Computed values

Neutral antisite tantalum on the hafnium sublattice (Ta_Hf) (site 1 of 2) in Hf4TaC5 [R-3m] (30-atom cell) was studied in DFT (r2SCAN), where its average DOS within approximately ±0.4 eV of the Fermi level equals 0.196 states/eV per atom. HfTaTeSSe2 [C2/m] was studied in vdW-DF3-opt2 (remark: doubtful: it includes the strain energy of another functional's geometry), where its excess enthalpy over a mechanical mixture of P2/m HfTaS2Se2 and P2/m HfTaTe2Se2 equals 10.55 meV per atom. Zr6ZnBiSb [P-6] was studied in PET-OMAD-S (machine-learned potential), where its polycrystalline shear wave velocity equals 2.479 km s⁻¹ and its θD^el equals 295.3 K. Within DFT (LDA), the (1 0 0) face of ZrTi2In5 [I4/mmm] (6.4 Å film) (remark: doubtful: it includes the strain energy of another functional's geometry) is found to have a γ_surf of 1.44 J/m^2. Within hybrid DFT (HSE06), a neutral nitrogen vacancy defect (Vac_N) in Hf4ZrTiN6 [P3] (36-atom cell, from the pure elements) (remark: doubtful: it includes the strain energy of another functional's geometry) is found to have a defect formation energy of 3.32 eV. A (10-10)-oriented film of CrPdP (about 11 Å thick) was studied in hybrid DFT (HSE06), where its average DOS within approximately ±0.2 eV of the Fermi level equals 0.213 states/eV per atom, its spin polarisation in the vicinity of the Fermi level equals 13.81 % and its largest on-site spin moment equals 3.570 μ_B. Within DFT-PBEsol, the (1 0 0) face of CoPd3Ni4 [I4/mmm] (5.5 Å film) is found to have a γ_surf of 2.23 J/m^2. The (1 1 0) face of Hf3Mn2Pd [P4/mmm] (9.0 Å film) was studied in BEEF-vdW (remark: doubtful: it includes the strain energy of another functional's geometry), where its γ_surf equals 2.38 J/m^2. Pt4Ni [I4/m] was studied in PBEsol+DMFT, where its largest long-lived d-shell local moment in the paramagnetic state equals 0.428 μ_B, its maximum instantaneous local moment of a d shell equals 1.055 μ_B and its mass enhancement m*/m equals 1.342. ZrTi2WC4 [C2/m] was studied in DFT (LDA) (remark: doubtful: it includes the strain energy of another functional's geometry), where its formation enthalpy equals -0.70 eV atom⁻¹. The (1 0 0) face of Y2Pd2Au [P4/mbm] (7.4 Å film) was studied in N12-SX (remark: doubtful: it includes the strain energy of another functional's geometry), where its γ_surf equals 1.38 J/m^2. A neutral thallium vacancy defect (Vac_Tl) in CaTl2O4 [Cmcm] (42-atom cell, from the pure elements) was studied in MS0 (remark: doubtful: it includes the strain energy of another functional's geometry), where its defect formation energy equals 4.74 eV. La2FeAlO6 [I4/m] was studied in DFT-PBEsol (remark: not the ground state), where its cell volume per atom equals 11.4 Å³/atom. Within hybrid DFT (HSE06), a two-dimensional structure of La2GeI2 [R-3m] (2 layers) is found to have an E_vac − E_CBM of 4.36 eV. A neutral Hf interstitial in Hf3Zr3NbN8 [R-3m] (30-atom cell) was studied in SOGGA, where its average DOS within approximately ±0.4 eV of the Fermi level equals 0.289 states/eV per atom. Within DFT (LDA), the (10-10) face of MgPtSn [P-62m] (17.2 Å film) (remark: doubtful: it includes the strain energy of another functional's geometry) is found to have a γ_surf of 1.38 J/m^2. The (1 0 0) face of CaHfV2O8 [I-4m2] (10.5 Å film) was studied in PET-OMAD-S (machine-learned potential), where its γ_surf equals 0.47 J/m^2. Within DFT (LDA), Zr substituting for Ta (site 1 of 2) in TiTa2NbC4 [P4mm] (1 in 8) is found to have an average DOS within approximately ±0.4 eV of the Fermi level of 0.313 states/eV per atom. The (0 0 1) face of SmScSi [I4/mmm] (7.8 Å film) was studied in HSE12s, where its magnetization M equals 2.01 Bohr magnetons per atom. Tin on the zinc site (Sn_Zn) in stannite copper zinc germanium sulfide (1 in 4) was studied in r²SCAN+rVV10+SOC, where its calculated widest gap in the density of states around EF equals 0.505 eV and its calculated energy gap between occupied and unoccupied states equals 0.505 eV. Experiment gives undoped Cu2ZnGeS4 (stannite, I-42m) a band gap of 2.25 eV (300 K, direct). Germanium on the silicon site (Ge_Si) (site 5 of 5) in HfCo2NiSi5 [P3m1] (1 in 20) was studied in hybrid DFT (HSE06), where its average DOS within approximately ±0.4 eV of the Fermi level equals 0.267 states/eV per atom. Within AM05, S substituting for As in CuGa3As2Se2 [P-4m2] (1 in 8) (remark: doubtful: it includes the strain energy of another functional's geometry) is found to have a substitutional energy of 0.30 eV. Within HISS, the (1 0 1) face of CoNi4 [I4/m] (8.8 Å film) (remark: doubtful: it includes the strain energy of another functional's geometry) is found to have a γ_surf of 1.17 J/m^2. Within HISS, the (0 1 0) face of Cu2Ni3Sn2 [Cm] (9.7 Å film) (remark: doubtful: it includes the strain energy of another functional's geometry) is found to have a γ_surf of 1.17 J/m^2.